DFT results

- orthorhombic TaNpRbO6 in Imma: r2SCAN+U net magnetic moment 0.00 μB per atom
- Y4Rh in I41/amd: r2SCAN net magnetic moment 0.19 μB per atom